First-principles data

crystal	space group	theory	width of the Fermi-level window between the doping limits [eV]
Mg3TeSe2	Cc	derived from HSE06, and from the study of doping limits (r2SCAN+rVV10, against HSE06's band edges)	3.29
CuInSnSe4	I-4	derived from HSE06, and from the study of doping limits (r2SCAN+rVV10, against HSE06's band edges)	0.69
KYTe2	R-3m	derived from HSE06, and from the study of doping limits (r2SCAN+rVV10, against HSE06's band edges)	3.06
α-SnS	Pnma	derived from HSE06, and from the study of doping limits (r2SCAN+rVV10, against HSE06's band edges)	1.52
LuGaO3	P63cm	derived from HSE06, and from the study of doping limits (r2SCAN, against HSE06's band edges)	3.56
Ag2ZnGeTe4	I-4	derived from HSE06, and from the study of doping limits (r2SCAN, against HSE06's band edges)	0.84
HgAl2Te4	I-4	derived from HSE06, and from the study of doping limits (r2SCAN+rVV10, against HSE06's band edges)	1.24
hexagonal WSi2	P6222	derived from HSE06, and from the study of doping limits (r2SCAN, against HSE06's band edges)	2.15
SrAgP	P63/mmc	derived from HSE06, and from the study of doping limits (r2SCAN, against HSE06's band edges)	1.70
CuAlSeS	Cc	derived from HSE06, and from the study of doping limits (r2SCAN, against HSE06's band edges)	1.59
Sc2SeS2	Immm	derived from HSE06, and from the study of doping limits (r2SCAN, against HSE06's band edges)	2.05
Li3NdTe3	R-3	derived from HSE06, and from the study of doping limits (r2SCAN+rVV10, against HSE06's band edges)	1.15
Cu2SnSeS2	Cmc21	derived from HSE06, and from the study of doping limits (r2SCAN, against HSE06's band edges)	1.26
Cu6TaNbS8	P-4m2	derived from HSE06, and from the study of doping limits (r2SCAN, against HSE06's band edges)	2.19
Cu2InAlSe4	I-4	derived from HSE06, and from the study of doping limits (r2SCAN+rVV10, against HSE06's band edges)	1.19
Hg2GeSe4	I-4	derived from HSE06, and from the study of doping limits (r2SCAN+rVV10, against HSE06's band edges)	1.28